r2SCAN+rVV10 run on BaHfSe3 [P63/mmc] finished: electric field gradient (EFG) V_zz at barium nuclei = 5.29 ×10²¹ V/m², EFG asymmetry parameter η at the Ba site = 0.00, Ba NQCC (absolute value) = 30.2 MHz, highest NQR transition frequency for Ba = 15.1 MHz, electric field gradient (EFG) V_zz at hafnium nuclei = -13.1 ×10²¹ V/m², EFG asymmetry parameter η at the Hf site = 0.00
DFT (r2SCAN) run on rhombohedral Sr2Rh3Ge [#166] finished: electric field gradient (EFG) V_zz at strontium nuclei = 2.14 ×10²¹ V/m², EFG asymmetry parameter η at the Sr site = 0.00, Sr NQCC (absolute value) = 15.8 MHz, highest NQR transition frequency for Sr = 2.63 MHz, electric field gradient (EFG) V_zz at rhodium nuclei = -7.13 ×10²¹ V/m², EFG asymmetry parameter η at the Rh site = 0.42